Simulation summary

compound  system  method  remark  result
amorphous InGaO_x (In/Ga = 3/1)  O atom (bonded to 4 In; to 3 In without the defect; 3.99 Å from the defect) at interstitial H (charge -1; as a hydroxyl; nearest metals In at 2.5 Å, In at 2.6 Å, In at 2.8 Å, In at 3.0 Å and In at 3.3 Å)  LAK on r2SCAN geometries  such values missed their lab check; a learned potential made the glass; it may ionize in a larger cell; metals trap two of the electrons, and in HSE06 such forms are almost never as stable as charge +1  quadrupole coupling C_Q of ¹⁷O -2.33 MHz
amorphous In-Zn oxide (In:Zn = 5:1)  O atom (bonded to 2 In and 2 Zn at 2.00 to 2.27 Å), defect-free, quenched sample 3  r²SCAN  such values missed their lab check; a learned potential made the glass  quadrupole coupling C_Q of ¹⁷O 3.38 MHz; field-gradient asymmetry η 0.17
amorphous In-Ga oxide (In:Ga = 1:5)  O atom (bonded to 3 Ga; 2.84 Å from the defect) at interstitial H (charge -1; as H on metal; nearest metals Ga at 1.5 Å, Ga at 2.7 Å, Ga at 2.9 Å, In at 3.2 Å and Ga at 3.3 Å)  HSE06 on r2SCAN geometries  such values missed their lab check; a learned potential made the glass; usually not the lowest form at this charge; includes a lasting rearrangement of the glass  quadrupole coupling C_Q of ¹⁷O 5.33 MHz
amorphous In-Ga-Zn-O (In:Ga:Zn = 2:3:1)  O atom (bonded to 2 In, 1 Ga and 1 Zn; 3.56 Å from the defect) at interstitial H (charge +1; as a hydroxyl; nearest metals Ga at 2.4 Å, Ga at 2.5 Å, Ga at 2.6 Å, In at 2.8 Å and Zn at 2.8 Å)  LAK on r2SCAN geometries  such values missed their lab check; a learned potential made the glass  quadrupole coupling C_Q of ¹⁷O -1.80 MHz
amorphous In-Ga-Zn-O (In:Ga:Zn = 1:3:6)  O atom (bonded to 1 Ga and 2 Zn; 1.56 Å from the defect) at interstitial H (charge -1; as a hydroxyl; nearest metals Zn at 2.3 Å, Zn at 2.4 Å, Ga at 2.6 Å, Zn at 2.6 Å and In at 3.0 Å)  r²SCAN  such values missed their lab check; a learned potential made the glass; metals trap two of the electrons, and in HSE06 such forms are almost never as stable as charge +1; includes a lasting rearrangement of the glass  quadrupole coupling C_Q of ¹⁷O 3.67 MHz; field-gradient asymmetry η 0.83
amorphous GaZnO_x (Ga/Zn = 2/1)  O atom (bonded to 2 Ga and 1 Zn; 3.92 Å from the defect) at an O vacancy holding two H (charge 0; as two H on metals; the missing O was bonded to 3 Ga; nearest metals Ga at 1.8 Å, Ga at 2.1 Å, Ga at 2.2 Å, Zn at 3.4 Å and Ga at 3.5 Å)  LAK on r2SCAN geometries  such values missed their lab check; a learned potential made the glass  quadrupole coupling C_Q of ¹⁷O 4.17 MHz
amorphous Ga-Zn oxide (Ga:Zn = 5:1)  O atom (bonded to 3 Ga; 2.63 Å from the defect) at an O vacancy (charge 0; the missing O was bonded to 3 Ga; nearest metals Ga at 1.4 Å, Ga at 1.6 Å, Ga at 2.6 Å, Ga at 3.3 Å and Ga at 3.3 Å)  r²SCAN  such values missed their lab check; a learned potential made the glass; includes a lasting rearrangement of the glass  quadrupole coupling C_Q of ¹⁷O 5.64 MHz; field-gradient asymmetry η 0.40
amorphous In-Ga-Zn-O (In:Ga:Zn = 1:4:1)  O atom (bonded to 3 Ga; 3.54 Å from the defect) at interstitial H (charge -1; as a hydroxyl; nearest metals Zn at 2.4 Å, Ga at 2.5 Å, Zn at 2.6 Å, Ga at 2.6 Å and In at 3.1 Å)  r²SCAN  such values missed their lab check; a learned potential made the glass; metals trap two of the electrons, and in HSE06 such forms are almost never as stable as charge +1; includes a lasting rearrangement of the glass  quadrupole coupling C_Q of ¹⁷O 6.16 MHz; field-gradient asymmetry η 0.18
amorphous In-Ga-Zn-O (In:Ga:Zn = 1:1:4)  O atom (bonded to 1 In and 3 Zn; 2.96 Å from the defect) at an O vacancy (charge 0; the missing O was bonded to 4 Zn; nearest metals Zn at 1.6 Å, Zn at 1.9 Å, Zn at 1.9 Å, Zn at 3.0 Å and In at 3.6 Å)  HSE06 on r2SCAN geometries  such values missed their lab check; a learned potential made the glass  quadrupole coupling C_Q of ¹⁷O 1.74 MHz
amorphous InZnO_x (In/Zn = 2/1)  O atom (bonded to 3 In and 1 Zn at 1.89 to 2.33 Å), defect-free, quenched sample 3  HSE06 on r2SCAN geometries  such values missed their lab check; a learned potential made the glass  quadrupole coupling C_Q of ¹⁷O 1.51 MHz
amorphous In-Ga-Zn-O (In:Ga:Zn = 5:1:3)  O atom (bonded to 1 In, 1 Ga and 1 Zn; 2.64 Å from the defect) at an O vacancy (charge 0; the missing O was bonded to 1 In, 1 Ga and 1 Zn; nearest metals Ga at 1.4 Å, Zn at 1.6 Å, In at 2.1 Å, Zn at 3.3 Å and Zn at 3.4 Å)  r²SCAN  such values missed their lab check; a learned potential made the glass  quadrupole coupling C_Q of ¹⁷O 4.07 MHz; field-gradient asymmetry η 0.24
amorphous InZnO_x (In/Zn = 1/3)  O atom (bonded to 1 In and 3 Zn; to 1 In and 4 Zn without the defect; 3.80 Å from the defect) at an O vacancy with one H 4.1 Å away (charge -1; as H on metal; the missing O was bonded to 1 In and 3 Zn; the metals nearest to the vacant site are In at 1.4 Å, Zn at 1.8 Å, Zn at 2.1 Å, Zn at 2.7 Å and Zn at 3.3 Å)  HSE06 on r2SCAN geometries  such values missed their lab check; a learned potential made the glass; it may ionize in a larger cell; metals trap two of the electrons, and in HSE06 such forms are almost never as stable as charge +1  quadrupole coupling C_Q of ¹⁷O 2.44 MHz
amorphous In-Ga-Zn oxide (In:Ga:Zn = 10:1:1)  O atom (bonded to 4 In; 3.82 Å from the defect) at an O vacancy (charge 0; the missing O was bonded to 4 In; nearest metals In at 1.8 Å, In at 2.0 Å, In at 2.4 Å, In at 2.7 Å and In at 3.9 Å)  r²SCAN  such values missed their lab check; a learned potential made the glass  quadrupole coupling C_Q of ¹⁷O 1.12 MHz; field-gradient asymmetry η 0.88
amorphous InGaO_x (In/Ga = 2/1)  O atom (bonded to 3 In; 2.77 Å from the defect) at an O vacancy with one H 4.3 Å away (charge -1; as H on metal; the missing O was bonded to 2 In and 1 Ga; the metals nearest to the vacant site are In at 1.8 Å, In at 2.0 Å, In at 2.2 Å, In at 2.3 Å and In at 3.8 Å)  r²SCAN  such values missed their lab check; a learned potential made the glass; it may ionize in a larger cell; metals trap two of the electrons, and in HSE06 such forms are almost never as stable as charge +1  quadrupole coupling C_Q of ¹⁷O 5.08 MHz; field-gradient asymmetry η 0.88
amorphous In-Ga-Zn-O (In:Ga:Zn = 1:1:2)  O atom (bonded to 2 Ga and 1 Zn; 3.15 Å from the defect) at an O vacancy (charge 0; the missing O was bonded to 1 In and 2 Zn; nearest metals Zn at 1.9 Å, Zn at 2.0 Å, Ga at 2.7 Å, In at 2.7 Å and Zn at 3.5 Å)  r²SCAN  such values missed their lab check; a learned potential made the glass  quadrupole coupling C_Q of ¹⁷O 5.15 MHz; field-gradient asymmetry η 0.09
amorphous In-Ga-Zn-O (In:Ga:Zn = 3:2:1)  O atom (bonded to 1 In and 2 Ga at 1.86 to 2.24 Å), defect-free, quenched sample 5  r²SCAN  such values missed their lab check; a learned potential made the glass  quadrupole coupling C_Q of ¹⁷O 5.39 MHz; field-gradient asymmetry η 0.53